Calculated properties

Within r2SCAN+U and HSE06, monoclinic SrFeP2O7 in P21/c is found to have a strongest infrared line of 1104 cm-1, a strongest infrared line's intensity of 1184 km/mol, a total infrared intensity of 7295 km/mol and a highest polar longitudinal frequency of 1205 cm-1.
Hg2TeO3 in Pma2 was studied in r2SCAN+rVV10 (remark: has imaginary modes), where its most imaginary phonon frequency equals -123 cm-1, its highest phonon frequency equals 737 cm-1 and its highest longitudinal phonon frequency at gamma equals 735 cm-1.
Within DFT-r2SCAN, rhombohedral SrTi(BO3)2 in R-3 is found to have a rms displacement along one axis at 0 K (Sr) of 0.043 Å, a rms displacement along one axis at 0 K (Ti) of 0.039 Å, a rms displacement along one axis at 0 K (B) of 0.052 Å and a rms displacement along one axis at 0 K (O) of 0.058 Å.
Within DFT-r2SCAN, the O 1s core level of alpha-PbO2-type SnO2 in Pbcn (reference: IrO2, in space group 136) is found to have a binding energy from the valence band top of 528.16 eV, a binding energy shift of -1.84 eV, an initial state part of the shift of -3.49 eV and a screening part of the shift of 1.65 eV.